Q: What does r2SCAN+rVV10 give for C6H6N6O3 (P21/m)?
A: The mean Bader charge on carbon atoms is 0.56 e, the mean Bader charge on hydrogen atoms is 0.08 e, the mean Bader charge on oxygen atoms is -0.39 e and the mean Bader charge on nitrogen atoms is -0.45 e.

Q: What does r²SCAN give for Nb2Ga3 intermetallic (Fdd2)?
A: The unscreened Drude ħω_p is 3.54 eV, the minimum Drude plasma frequency over polarization directions is 3.43 eV, the lowest-energy plasmon is 17.67 eV, the total solar absorptance of an opaque surface is 46 %, the daylight transmission at 10 nm thickness is 25 % and the bandwidth of hyperbolic dispersion is 0.00 eV.

Q: What does r2SCAN+rVV10 give for B3 MgTe?
A: The number of electrons in occupied 5s states per Te atom is 1.9, the VBM-referenced center of mass of the occupied Te 5s partial DOS is -9.86 eV, the number of electrons in occupied 5p states per Te atom is 5.3 and the VBM-referenced center of mass of the occupied Te 5p partial DOS is -1.39 eV.

Task: estimate the r²SCAN result for YPd6Si4 (P-6m2).
Answer: average volume of yttrium atoms by Bader partitioning 14.8 Å3, average volume of palladium atoms by Bader partitioning 17.1 Å3 and average volume of silicon atoms by Bader partitioning 12.7 Å3

Task: estimate the HSE06 result for KCaAsO4·8H2O (Amm2).
Answer: calculated smallest direct band-gap energy Eg,dir 6.55 eV and calculated Eg^SOC 6.38 eV

Q: What does r2SCAN shifted to the HSE06 gap give for La2YScO6 (P21/c)?
A: The n(589 nm, E ⊥ ab) is 2.01, the refractive index along the b axis at 589 nm is 2.04 and the refractive index along the a axis at 589 nm is 2.06.

Task: estimate the r2SCAN+rVV10 result for indium tin selenide (InSnSe) (I4/mmm).
Answer: reflectivity at 450 nm 52 %, reflectivity at 550 nm 61 %, reflectivity at 633 nm 59 % and reflectivity at 650 nm 58 %

Task: estimate the HSE06 result for C17H12F3NO2 (P-1).
Answer: calculated band-gap energy 3.85 eV

Task: estimate the r2SCAN+rVV10 shifted to the HSE06 gap result for HgGeSe (Pmn21).
Answer: calculated onset energy in excess of the band gap Eg 0.77 eV, lowest photon energy with direct absorption coefficient α_dir ≥ 10 μm⁻¹ 1.93 eV, 589 nm absorption coefficient due to k-conserving transitions 21 per μm and ideal solar cell efficiency for a 0.5 μm thick absorber with direct absorption only 8.6 %

Q: What does r2SCAN+U give for barium manganese plutonium oxide (Ba2MnPuO6) (Fm-3m)?
A: The valence band effective density of states Nv at room temperature is 7.9e+19 cm^-3, the valence-band separation Ev1 − Ev2 within the VBM spin channel is 0.18 eV and the absolute VBM↑–VBM↓ separation is 1.67 eV.

Q: What does HSE06 give for Rb2SeS (Cmcm)?
A: The calculated band-gap energy is 2.04 eV.

Q: What does r²SCAN give for MoMn4Al intermetallic (F-43m) (remark: metallic, and in good metals electrons carry most of the heat)?
A: The B/G ratio is 1.19, the speed of sound (longitudinal) is 5.26 km/s, the transverse sound velocity is 3.31 km/s, the average speed of sound is 3.65 km/s, the θD is 458 K and the minimum lattice thermal conductivity κ_min is 1.2 W/m-K.

Q: What does r²SCAN give for Rh2AlSi (Cmcm)?
A: The E_form is -0.91 eV atom⁻¹.

Q: What does r2SCAN+rVV10 give for KNa2Ag2Br5 (C2/m)?
A: The magnitude of e²qQ/h at the Na site is 0.256 MHz, the highest Na NQR frequency is 0.143 MHz, the electric field gradient (EFG) Vzz at silver nuclei is 3.16 ×10²¹ V/m² and the silver electric field gradient (EFG) asymmetry parameter is 0.36.

Q: What does r2SCAN+rVV10 give for BaYAlSe4 (P21/m)?
A: The linear pressure coefficient of Eg is -58.9 meV/GPa, the calculated band gap volume deformation potential is 2.29 eV, the calculated volume deformation potential of the minimum direct band gap is 0.67 eV and the bulk modulus under hydrostatic loading is 39.0 GPa.

Task: estimate the r²SCAN result for Ba2Gd(BO3)2Cl (P21/m).
Answer: electron effective mass at 13° from [101] 1.6 m₀, electron effective mass along the b axis 1.7 m₀ and electron effective mass at 18° from [10−1] 2.4 m₀

Q: What does r²SCAN give for yttrium aluminum germanide (Y3AlGe3) (Cmcm)?
A: The lightness (L*) is 74, the a* is 3, the colour coordinate b* is 1 and the CIE 1976 a,b chroma is 3.

Task: estimate the r2SCAN+rVV10 result for barium lanthanum bromide (BaLaBr5) (C2/c).
Answer: shortest La–Br bond length 3.01 Å and shortest Ba–Br bond length 3.33 Å

Q: What does r²SCAN give for lithium beryllium titanium oxide (Li2BeTiO4) (I-4)?
A: The splitting of the top two valence bands is 0.08 eV.

Q: What does r²SCAN give for Y10RuCd3 (P63/mmc)?
A: The number of electrons in occupied 4d states per Y atom is 2.1, the mean energy of the filled yttrium 4d states measured from the Fermi level is -1.19 eV, the number of electrons in occupied 4d states per Ru atom is 7.6, the mean energy of the filled ruthenium 4d states measured from the Fermi level is -2.22 eV, the number of electrons in occupied 4d states per Cd atom is 9.9 and the mean energy of the filled cadmium 4d states measured from the Fermi level is -8.77 eV.

Q: What does r²SCAN give for Ce3Au6Sn5 intermetallic (Pmmn)?
A: The E_form is -0.64 eV atom⁻¹.

Task: estimate the r2SCAN+U result for strontium calcium copper fluoride (SrCaCuF6) (C2/c).
Answer: calculated band-gap energy 2.85 eV

Q: What does r²SCAN give for KLiBi2F8 (P-1)?
A: The average volume of potassium atoms by Bader partitioning is 17.7 Å3, the average volume of lithium atoms by Bader partitioning is 3.9 Å3, the average volume of bismuth atoms by Bader partitioning is 17.0 Å3 and the average volume of fluorine atoms by Bader partitioning is 15.8 Å3.

Q: What does r²SCAN give for SrBOF3 (P21/c)?
A: The shear modulus G is 35.7 GPa, the Young's modulus (Y) is 88.5 GPa, the Poisson's ratio is 0.24, the calculated density is 4.10 g/cc, the bulk modulus under hydrostatic loading is 48.9 GPa and the elastic anisotropy (universal index) is 1.1.

Q: What does r²SCAN give for IrPtGa2 intermetallic (P4/mmm)?
A: The Im ε_inter at ħω = 3 eV is 12 and the Im ε_inter at ħω = 5 eV is 6.2.

Q: What does r2SCAN shifted to the HSE06 gap give for PtSiS (Pca21)?
A: The calculated onset energy in excess of the band gap Eg is 0.50 eV, the lowest photon energy with direct absorption coefficient α_dir ≥ 10 μm⁻¹ is 2.49 eV, the 589 nm absorption coefficient due to k-conserving transitions is 0.00 per μm and the ideal solar cell efficiency for a 0.5 μm thick absorber with direct absorption only is 12.1 %.

Q: What does r2SCAN+U give for iron oxide (Fe10O11) (P-1)?
A: The average volume per atom is 10.4 A^3/atom.

Task: estimate the r²SCAN result for La2Pt4In5 intermetallic (Fmmm).
Answer: elastic stiffness constant C11 158 GPa, elastic stiffness constant C12 74.7 GPa, elastic stiffness constant C13 85.8 GPa, elastic stiffness constant C22 114 GPa, elastic stiffness constant C23 101 GPa and elastic stiffness constant C33 168 GPa

Task: estimate the r2SCAN+U result for BiCdPuO6 (P-31c).
Answer: E_form -1.74 eV atom⁻¹

Task: estimate the r2SCAN shifted to the HSE06 gap result for barium gadolinium protactinium oxide (Ba2GdPaO6) (C2/m).
Answer: lowest photon energy with direct absorption coefficient α_dir ≥ 1 μm⁻¹ 6.03 eV, calculated onset energy in excess of the band gap Eg 0.76 eV, lowest photon energy with direct absorption coefficient α_dir ≥ 10 μm⁻¹ 6.39 eV, 589 nm absorption coefficient due to k-conserving transitions 0.00 per μm and ideal solar cell efficiency for a 0.5 μm thick absorber with direct absorption only 0.0 %

Task: estimate the r²SCAN result for CaLaON (P4/mmm).
Answer: electron effective mass m* 0.40 m₀

Q: What does r2SCAN+rVV10 give for C13H18ClNO (P-1)?
A: The splitting of the top two valence bands is 0.00 eV.